orthorhombic C3 Mg2 N7 Sc2 Zr6 in Pmmm, orthorhombic | DFT (r2SCAN) | bulk modulus: 216 GPa
triclinic F1 Ga3 Mn1 Nb12 O35 in P1, triclinic | DFT (r2SCAN) | bulk modulus: 99 GPa
tetragonal B1 F5 Ni1 in P4/n, tetragonal | r2SCAN+U | energy of formation: -2.72 eV/atom
Ca3SnO in P63/mmc | QSGW | least direct gap by QSGW: 1.09 eV
triclinic As1 Cu1 I1 In1 O3 in P$\bar{1}$, triclinic | r2SCAN+rVV10 | volume: 18.7 Å³/atom
orthorhombic C2 Ga1 Hf4 in Cmcm, orthorhombic, dilute solid solution of copper | DFT (r2SCAN) | heat of solution of Cu: 0.05 eV | heat of solution of Cu at saturation: 0.16 eV | change of volume by one atom of Cu: -2.1 Å³ | excess of the heat at saturation over that from the element: 0.12 eV
monoclinic Be1 Cd2 I2 Te2 in C2, monoclinic | r2SCAN+rVV10 | net moment: 0.00 μB/atom
FeOsIrGe in F-43m, (110) surface, slab: large | DFT (r2SCAN) | adsorption energy of F by r2SCAN: -0.59 eV
GeWO5 in P4/n | r2SCAN+U+rVV10 | bulk modulus: 70 GPa
tetragonal N4 Pa3 Sc1 in P4/nmm, tetragonal, (110) slab | DFT (r2SCAN) | surface energy: 1.61 J/m2
Pb3CdRu4O14 in C2 | DFT (r2SCAN) | net moment: 0.00 μB/atom
hexagonal Ir3 O1 Ta2 Ti3 in P6$_3$/mcm, hexagonal, (10$\bar{1}$2) slab | DFT-PBEsol | surface energy: 2.37 J/m2
orthorhombic Hf12 P1 Ti35 in Amm2, orthorhombic | DFT (r2SCAN) | volume: 18.4 Å³/atom
Y5Pt2In4 in Pbam, (010) surface | DFT (r2SCAN) | work function: 3.47 eV
orthorhombic Er2 Rh1 Si3 in C222$_1$, orthorhombic, (100) slab | r2SCAN+rVV10 | work function: 4.11 eV
MgCdAs4 in Pc | DFT (r2SCAN) | energy of formation: -0.27 eV/atom